Relaxed structures from a DFT study of CO adsorbed on Al/Co-terminated CoAl(110) precovered with 6.6 CO per nm²

They can include metastable forms and reference structures, such as a clean host or a free molecule. Learned potentials proposed many of the starting structures, and made any amorphous part.

A slab (Al32C7Co32O7), relaxed in rev-vdW-DF2 with the first 32 atoms held:
78
Lattice="9.8332 0 0 -3.2777 9.2708 0 0 0 22.5" pbc="T T F"
Al 0 0 6
Co 2.458 0 6
Al 4.917 0 6
Co 7.375 0 6
Co -0.819 2.318 6
Al 1.639 2.318 6
Co 4.097 2.318 6
Al 6.555 2.318 6
Al -1.639 4.635 6
Co 0.819 4.635 6
Al 3.278 4.635 6
Co 5.736 4.635 6
Co -2.458 6.953 6
Al 0 6.953 6
Co 2.458 6.953 6
Al 4.917 6.953 6
Co 0.819 1.159 8.007
Al 3.278 1.159 8.007
Co 5.736 1.159 8.007
Al 8.194 1.159 8.007
Al 0 3.477 8.007
Co 2.458 3.477 8.007
Al 4.917 3.477 8.007
Co 7.375 3.477 8.007
Co -0.819 5.794 8.007
Al 1.639 5.794 8.007
Co 4.097 5.794 8.007
Al 6.555 5.794 8.007
Al -1.639 8.112 8.007
Co 0.819 8.112 8.007
Al 3.278 8.112 8.007
Co 5.736 8.112 8.007
Al 0.008 0.011 9.995
Co 7.379 0.008 10.029
Al 1.631 2.307 9.995
Co 4.091 2.311 10.027
Al 6.548 2.324 10.003
Co 8.988 2.336 10.004
Co 0.813 4.629 10.029
Al 3.273 4.629 10.01
Co 5.728 4.641 10.026
Al 8.186 4.641 10.003
Al 0.008 6.948 10.003
Co 2.468 6.946 10.026
Co -2.454 6.961 10.027
Al 4.921 6.96 10.01
Co -0.792 9.251 10.003
Al 1.647 9.265 10.003
Co 0.817 1.16 11.911
Al 3.264 1.131 12.032
Al 8.202 1.179 12.036
Al -0.016 3.463 12.036
Al 4.9 3.479 12.022
Al 1.642 5.769 12.023
Al 6.547 5.809 12.022
Al -1.618 8.135 12.031
Al 3.302 8.117 12.023
Co 5.726 1.164 12.053
Co 2.428 3.428 12.077
Co 7.36 3.487 12.064
Co -0.828 5.802 12.053
Co 4.096 5.795 12.073
Co 0.853 8.088 12.064
Co 5.771 8.157 12.077
C 5.61 1.228 13.797
C 2.27 3.19 13.794
C 7.377 3.475 13.813
C 4.095 5.795 13.818
C -0.932 5.894 13.796
C 1.032 7.961 13.801
C 5.942 8.383 13.794
O 5.511 1.282 14.95
O 2.181 3.055 14.943
O -1.018 5.971 14.949
O 1.177 7.858 14.945
O 6.039 8.511 14.943
O 7.396 3.462 14.971
O 4.096 5.794 14.977

A slab (Al32C7Co32O7), relaxed in rev-vdW-DF2 with the first 32 atoms held:
78
Lattice="9.8332 0 0 -3.2777 9.2708 0 0 0 22.5" pbc="T T F"
Al 0 0 6
Co 2.458 0 6
Al 4.917 0 6
Co 7.375 0 6
Co -0.819 2.318 6
Al 1.639 2.318 6
Co 4.097 2.318 6
Al 6.555 2.318 6
Al -1.639 4.635 6
Co 0.819 4.635 6
Al 3.278 4.635 6
Co 5.736 4.635 6
Co -2.458 6.953 6
Al 0 6.953 6
Co 2.458 6.953 6
Al 4.917 6.953 6
Co 0.819 1.159 8.007
Al 3.278 1.159 8.007
Co 5.736 1.159 8.007
Al 8.194 1.159 8.007
Al 0 3.477 8.007
Co 2.458 3.477 8.007
Al 4.917 3.477 8.007
Co 7.375 3.477 8.007
Co -0.819 5.794 8.007
Al 1.639 5.794 8.007
Co 4.097 5.794 8.007
Al 6.555 5.794 8.007
Al -1.639 8.112 8.007
Co 0.819 8.112 8.007
Al 3.278 8.112 8.007
Co 5.736 8.112 8.007
Co 2.449 0.007 10.026
Al 4.909 0.005 10.002
Co -0.811 2.312 10.026
Al 1.643 2.324 10.01
Co 4.104 2.325 10.029
Al 6.564 2.312 10.003
Al -1.631 4.63 10.003
Co 0.826 4.642 10.027
Al 3.286 4.647 9.995
Co 5.762 4.617 10.004
Al 4.909 6.942 9.995
Co 7.371 6.945 10.029
Al -0.008 6.959 10.002
Co 2.431 6.973 10.003
Co 4.093 9.263 10.027
Al 6.551 9.264 10.01
Co 4.099 5.793 11.911
Al 8.203 1.143 12.022
Al 3.275 1.184 12.022
Al 0.017 3.474 12.022
Al 4.933 3.491 12.036
Al 1.653 5.822 12.032
Al 6.548 5.774 12.036
Al -1.663 8.106 12.022
Al 3.257 8.09 12.032
Co 0.821 1.158 12.073
Co 5.744 1.152 12.053
Co 2.489 3.525 12.077
Co 7.391 3.465 12.064
Co -0.81 5.789 12.053
Co 0.786 8.135 12.064
Co 5.701 8.067 12.077
C 5.837 1.069 13.797
C 0.827 1.153 13.818
C 7.384 3.47 13.814
C 2.644 3.763 13.794
C -0.7 5.729 13.797
C 5.527 7.841 13.794
C 0.611 8.259 13.801
O 2.731 3.899 14.943
O 5.428 7.713 14.943
O 0.47 8.359 14.947
O 5.915 0.998 14.951
O 0.831 1.15 14.977
O 7.374 3.477 14.971
O -0.608 5.679 14.951
